DFT results

r2SCAN meta-GGA predicts that a two-dimensional (2D) nanosheet of BiSbS$_3$ (+0.8% biaxial strain in its plane) has a theoretical E$_g$ of 1.0 eV.
GFN1-xTB (tight binding) predicts that zirconium(IV) selenide [P-3m1] (remark: doubtful: it relaxed to a cell whose proportions differ from the given one's by over 8%; without LO-TO splitting) has a top zone-centre optical mode of 190 1/cm.
PBE+D3(BJ) predicts that ScSbSeTe2 [R3m] (-2% biaxial strain in the (0001) plane) has a strain perpendicular to the (0001) plane of 1.508 %.
HSE06 hybrid DFT predicts that Y$_3$Sc$_4$N$_7$ [Cm] has a theoretical smallest direct gap of 1.677 eV.
PW91 gives MnFe$_3$ [P4/mmm] a D(E) averaged from about 0.2 eV below to about 0.2 eV above E$_F$ of 0.996 states/eV per atom, an average band velocity magnitude at E$_F$ of 2.422 10⁵ m/s, a spin polarisation near the Fermi level of 42.55 % and a largest atomic spin magnetic moment of 2.286 μB.
r2SCAN meta-GGA predicts that SrCaTi2O6 [Cmmm] has an average volume per atom of 12 Å³/atom.
PET-MAD-S 1.6 (machine-learned potential) gives magnesite (magnesium carbonate) (+2% biaxial strain in the (0001) plane) a softest optical mode frequency at q = 0 (negative if unstable) of 206.4 1/cm.
DFT (PBEsol) predicts that AgTlTe [Pnma] has an electron band mass of 0.17 m_0.